{"compound": "aqueous [Mn(NH3)3(OH)(H2O)]⁺", "system": "trigonal bipyramidal, sextet", "method": "B3LYP-D4/C-PCM with no outer waters", "shortest bond length from Mn to ammonia [Å]": 2.223, "longest bond length from Mn to ammonia [Å]": 2.270, "Mn–OH distance [Å]": 2.008, "Mn–O distance to the aqua ligand [Å]": 2.369}